Simulation summary

1. Bi1 Gd3 O7 [Cmcm, #63], neutral missing O atom (site 1 of 4), 44-atom simulation cell, with respect to the elemental phases: MACE-MPA-0+D3(BJ) (machine-learned potential) formation energy 1.81 eV
2. Co1 Ni2 Pt2 Si4 [P3m1, #156]: LDA density of states within about 0.2 eV of the Fermi level 0.473 states/eV per atom